tetragonal CaTiPd6 in P4/mmm | DFT (r2SCAN) | compression modulus: 138 GPa
orthorhombic ZrTi2VC4 in Cmmm | DFT (r2SCAN) | compression modulus: 265 GPa
monoclinic Hg2Sn2SbP3 in C2 | r2SCAN+rVV10 | compression modulus: 60 GPa
YNiRuGe2 in I-4m2 | DFT (r2SCAN) | compression modulus: 140 GPa
tetragonal Zr2Ge in I4/mcm | DFT (LDA) | compression modulus: 136 GPa
Li2Ag5Cd5 in C2/m | r2SCAN+rVV10 | compression modulus: 77 GPa
orthorhombic Ho3SbO7 in Cmcm | DFT (r2SCAN) | compression modulus: 179 GPa
orthorhombic Sc2InSe4 in Cmcm | DFT (r2SCAN) | compression modulus: 58 GPa
rhombohedral Zr5CN4 in R-3m | DFT (PBEsol) | compression modulus: 262 GPa
triclinic InSiS3 in P1 | DFT (r2SCAN) | compression modulus: 23 GPa
monoclinic Ag2ZnGeTe3Se in Cm | r2SCAN+rVV10 | compression modulus: 50 GPa
RbPaO3 in Pm-3m | r2SCAN+rVV10 | compression modulus: 147 GPa
monoclinic Au7CdAl2 in P2_1 | DFT (r2SCAN) | compression modulus: 115 GPa
tetragonal Rb3Hg2Cl7 in I4/mmm | DFT (r2SCAN) | compression modulus: 24 GPa
monoclinic Sc2FeSi2 in C2/m | DFT (PBEsol) | compression modulus: 129 GPa
orthorhombic Al5Ge in Cmmm | DFT (PBEsol) | compression modulus: 78 GPa
L21 ScAu2Al | r2SCAN+rVV10 | compression modulus: 134 GPa
orthorhombic La3Ir2Ga3 in Cmcm | DFT (r2SCAN) | compression modulus: 83 GPa
Th2Mn12P7 in P-6 | DFT (r2SCAN) | compression modulus: 95 GPa
hexagonal CsSc3Te4 in P6_3/mmc | r2SCAN+rVV10 | compression modulus: 47 GPa
orthorhombic Nb15SiB16 in Cmm2 | DFT (r2SCAN) | compression modulus: 263 GPa
K3GeTe3 in C2/c | r2SCAN+rVV10 | compression modulus: 13 GPa
monoclinic Mg31PtC48 in Cm | DFT (r2SCAN) | compression modulus: 112 GPa
α-Pt2Si | r2SCAN+rVV10 | compression modulus: 236 GPa